GGA-PBEsol predicts that Pt2Mo-type MoNi2 (Immm) has a Debye temperature derived from elastic moduli of 479.8 K.

PET-OMat-S (machine-learned potential) gives monoclinic MnGaB (C2/m, monoclinic) a K0 of 139 GPa.

GGA-PBEsol gives trigonal ordered Fe₂In₀.₅Ga₀.₅ (P-3m1, trigonal) (superlattice period 1 + 1) an average volume per atom of 13.0 Å³/atom.

r²SCAN predicts that Sc8FeRuCo2 (P21212) (2 + 2 superlattice) has an electronic density of states near the Fermi level (within about 0.4 eV) of 0.969 states/eV per atom.

PET-OMAD-S (machine-learned potential) predicts that In2GaAlSb2As2 (Cm) (2 + 2 superlattice) has a formation energy per atom of -0.17 eV/atom.

HSE12+SOC predicts that TaNbPd2 (Pccm) (2 + 2 superlattice) has a computed bandgap of 0.00 eV.

GGA-PBEsol predicts that tetragonal NbRu₂Ti (P4/mmm, tetragonal) has a formation energy per atom of -0.45 eV/atom.

PET-MAD-S 1.6+D3(BJ) (machine-learned potential) gives monoclinic PNBrCl (Cm, monoclinic) (superlattice period 1 + 1) a highest Γ-point phonon frequency of the simulation cell of 1236 cm-1.

SCAN+rVV10 gives TaMnO2F4 (P4/mmm) (2 + 2 superlattice) (remark: not the ground state) a magnetic moment per atom of 0.46 μ_B/atom.

r²SCAN gives tetragonal Ta₄VWMn₂ (P4/mmm, tetragonal) (superlattice period 1 + 1) a density of 14.52 g/cm^3, a mean nearest-neighbour distance of 2.688 Å, a cell parameter a of 3.111 Å, a unit-cell edge length c of 12.62 Å, an average distance d_avg from W to the 8 nearest atoms of 2.762 Å and an average distance d_avg from V to the 8 nearest atoms of 2.731 Å.

WC gives tetragonal MnFe₂Si (P4/mmm, tetragonal) a formation energy per atom of -0.29 eV/atom.

OFR2 predicts that monoclinic Ti₆GeSb (C2/m, monoclinic) (superlattice period 2 + 2) has an electronic density of states near the Fermi level (within about 0.4 eV) of 1.002 states/eV per atom.